* CdZnBi4 [F222]: PBEsol (remark: doubtful) near-Fermi-level density of states (DOS, window half-width ≈ 0.2 eV) 0.161 states/eV per atom
* Hf$_{3}$SnSe$_{8}$ [No. 164], (0001) plane strained biaxially by +1.6%: r2SCAN+D3(BJ)-ATM mean atomic volume 26 Å^3/atom
* InGa$_{2}$Al$_{3}$N$_{6}$ [No. 8], +1.5% uniaxial deformation along [100]: PBEsol CBM effective mass 0.23 m0
* PtPdTe$_{2}$Se$_{2}$ [No. 156], +2% uniaxial deformation along [11-20]: PBEsol mean ε$_{trans}$ -0.727 %